Simulation summary

Q: What does hybrid DFT (HSE06) give for the (10$\bar{1}$0) rhombohedral PtTeY$_{2}$ surface (R$\bar{3}$m) (film thickness 10.6 Å)?
A: The DOS near E$_{F}$ (about ±0.2 eV) is 0.430 states/eV per atom.

Task: estimate the DFT-LDA result for the (001) tetragonal Ba$_{2}$CoN$_{2}$ surface (I4/mmm) (film thickness 6.3 Å).
Answer: DOS near E$_{F}$ (about ±0.2 eV) 0.515 states/eV per atom, spin polarization ratio near the Fermi energy 72.32 %, highest spin magnetic moment among all atomic sites 0.726 Bohr magnetons, MAE (positive for easy axis) -0.036 meV per atom, MCA energy per film area (positive: easy axis, negative: easy plane) -0.180 mJ/m² and atomic orbital magnetic moment (most magnetic element) 0.000 Bohr magnetons

Task: estimate the hybrid DFT (HSE06) result for the (001) tetragonal Ba$_{2}$CuO$_{4}$ surface (I4/mmm) (film thickness 6.4 Å).
Answer: DOS near E$_{F}$ (about ±0.2 eV) 0.126 states/eV per atom

Q: What does vdW-DF-cx give for the (110) tetragonal BiNbZr$_{2}$ surface (P4/mmm) (film thickness 15.5 Å)?
A: The DOS near E$_{F}$ (about ±0.2 eV) is 0.799 states/eV per atom.

Q: What does hybrid DFT (HSE06) give for the (110) surface of YSc2Ni3 (P4/mmm) (9.0 Å film)?
A: The DOS near E$_{F}$ (about ±0.2 eV) is 0.450 states/eV per atom.

Q: What does DFT (r2SCAN) give for the (11$\bar{2}$0) rhombohedral La$_{2}$Zn$_{2}$Zr$_{3}$ surface (R3m) (film thickness 12.7 Å)?
A: The DOS near E$_{F}$ (about ±0.2 eV) is 0.924 states/eV per atom.

Task: estimate the hybrid DFT (HSE06) result for the (100) tetragonal NiPtSi surface (P4/nmm) (film thickness 12.4 Å).
Answer: DOS near E$_{F}$ (about ±0.2 eV) 0.202 states/eV per atom

Q: What does DFT (PBEsol) give for the (110) orthorhombic HfSi$_{2}$Ta$_{3}$ surface (Fmm2) (film thickness 6.6 Å)?
A: The DOS near E$_{F}$ (about ±0.2 eV) is 0.918 states/eV per atom.

Q: What does DFT-LDA give for the (001) tetragonal BBi$_{2}$Sc$_{4}$ surface (I4/mmm) (film thickness 22.4 Å)?
A: The DOS near E$_{F}$ (about ±0.2 eV) is 0.750 states/eV per atom.

Task: estimate the optB88-vdW result for the (100) surface of CaPdAuAg (I-4m2) (4.2 Å film).
Answer: DOS near E$_{F}$ (about ±0.2 eV) 0.317 states/eV per atom

Q: What does HSE06+D3(BJ) give for a sheet of rhombohedral As$_{2}$CV$_{2}$ (R$\bar{3}$m) (number of layers: 2)?
A: The DOS near E$_{F}$ (about ±0.2 eV) is 0.368 states/eV per atom.

Q: What does HISS give for the (110) triclinic CLa$_{6}$N$_{2}$ surface (P$\bar{1}$) (film thickness 6.2 Å)?
A: The DOS near E$_{F}$ (about ±0.2 eV) is 0.800 states/eV per atom.

Q: What does r²SCAN+D3(BJ)-ATM+SOC give for Pt4Au5 (I4/mmm)?
A: The DOS near E$_{F}$ (about ±0.2 eV) is 0.640 states/eV per atom.

Q: What does LDA+U give for Heusler NdCu₂In?
A: The DOS near E$_{F}$ (about ±0.2 eV) is 1.844 states/eV per atom, the average v$_{F}$ is 1.736 10⁵ m/s, the spin polarization ratio near the Fermi energy is 56.87 % and the highest spin magnetic moment among all atomic sites is 3.389 Bohr magnetons.

Task: estimate the vdW-DF3-opt1 result for the (100) tetragonal Ga$_{2}$MgSrZn surface (I$\bar{4}$m2) (film thickness 8.7 Å).
Answer: DOS near E$_{F}$ (about ±0.2 eV) 0.507 states/eV per atom

Q: What does r²SCAN+SOC give for the (11-20) surface of LaTaSi3 (P63/mmc) (6.2 Å film)?
A: The DOS near E$_{F}$ (about ±0.2 eV) is 0.637 states/eV per atom.

Q: What does DFT (r2SCAN) give for a (11-20) film of Al$_{3}$CuNi (thickness ≈ 8 Å)?
A: The DOS near E$_{F}$ (about ±0.2 eV) is 0.460 states/eV per atom.

Q: What does DFT-LDA give for tetragonal Ca$_{2}$YZn$_{3}$ (P4/mmm)?
A: The DOS near E$_{F}$ (about ±0.2 eV) is 0.741 states/eV per atom.

Task: estimate the DFT (PBEsol) result for the (10$\bar{1}$0) hexagonal IrLa$_{3}$Ni$_{2}$Zn$_{3}$ surface (P$\bar{6}$2m) (film thickness 6.2 Å).
Answer: DOS near E$_{F}$ (about ±0.2 eV) 0.729 states/eV per atom

Q: What does LDA+U+SOC give for a (001) film of MgSrZn (thickness: approx. 8 Å, indexing: ordered cell, substitution: Eu for outermost Sr)?
A: The DOS near E$_{F}$ (about ±0.2 eV) is 0.792 states/eV per atom, the highest spin magnetic moment among all atomic sites is 6.752 Bohr magnetons and the maximum absolute site-resolved orbital moment m$_{orb}$ is 0.013 Bohr magnetons.

Task: estimate the DFT-LDA result for the (0001) hexagonal FeMn$_{3}$ surface (P6$_{3}$/mmc) (film thickness 11.7 Å).
Answer: DOS near E$_{F}$ (about ±0.2 eV) 1.091 states/eV per atom

Q: What does vdW-DF3-opt1 give for monoclinic C$_{3}$Sc$_{2}$W$_{2}$ (C2/m)?
A: The DOS near E$_{F}$ (about ±0.2 eV) is 0.333 states/eV per atom.

Q: What does MS-B86bl give for CrIr2Pd (R-3m)?
A: The DOS near E$_{F}$ (about ±0.2 eV) is 0.848 states/eV per atom and the average v$_{F}$ is 4.977 10⁵ m/s.

Task: estimate the DFT (r2SCAN) result for a (010) film of CoPt3Ni3 (about 7 Å thick (on the ordered crystal's own axes), with Pd for the outermost Pt).
Answer: DOS near E$_{F}$ (about ±0.2 eV) 0.965 states/eV per atom, spin polarization ratio near the Fermi energy -65.14 % and highest spin magnetic moment among all atomic sites 2.139 Bohr magnetons